Computed values

When Li4SrMg4 [I4/mmm] is calculated with r²SCAN, the enthalpy of formation is 0.0 eV/atom.
We ran r2SCAN+rVV10 on the HfCuSb2(101) surface [I-42d] and found that its specific surface energy is 0.1 J/m².
We ran r2SCAN+rVV10 on GeSi4H2Br [C2/m] and found that its density ρ is 2.68 g cm⁻³ and its cohesive energy of the solid is 3.78 eV/atom.
When Bi4As2S3 [P-3m1] is calculated with r2SCAN+rVV10, the magnetic moment per atom is 0.0 μB per atom.
We ran r²SCAN on a neutral oxygen vacancy defect in TiGe2O6 [Pmn2_1] (remark: unsure) and found that its change in total supercell magnetisation on introducing a vacancy is 0.00 μ_B.
We ran r²SCAN on ScHfFe3Al [P63mc] and found that its maximum on-site magnetic moment is 2.36 μ_B, its μ0M is 0.00 T, its magnitude of the spin polarization at the Fermi level is 0.00 % and its energy change from FM to the most stable non-FM ordering is -30 meV per magnetic atom.
We ran r²SCAN on the (11-1) surface of NbSbO5 [Cc] (remark: may be polar) and found that its specific surface energy is 1.2 J/m².
We ran r²SCAN on antiperovskite CoNi3N and found that its G is 71 GPa and its modulus of elasticity is 192 GPa.
We ran r²SCAN on La2Th2TiN5 [Immm] and found that its density ρ is 8.65 g cm⁻³, its signed distance to the hull of all other phases (positive above) is 70 meV/atom, its cohesive energy of the solid is 6.51 eV/atom and its D(EF) is 0.22 per eV per atom.
We ran r²SCAN on Ca6MnN5 [P6_3/mcm] and found that its enthalpy of formation is -1.0 eV/atom.
We ran HSE06 on Ca2Mg2ThGe3O12 [I-42d] and found that its calculated band gap is 5.0 eV.
When CoFe4Se4 [I4/m] is calculated with r²SCAN, the density ρ is 6.50 g cm⁻³, the signed distance to the hull of all other phases (positive above) is 88 meV/atom, the cohesive energy of the solid is 4.02 eV/atom and the D(EF) is 0.05 per eV per atom.